GGA-PBEsol gives CoInSi (P2_1/m, No. 11) a density ρ of 7.339 g/cm3, a ⟨dNN⟩ of 2.395 Å, a length of lattice vector a of 4.607 Å, a lattice constant b of 3.951 Å, a cell parameter along the c axis of 5.261 Å and an interaxial angle β in the conventional cell of 107.5 deg.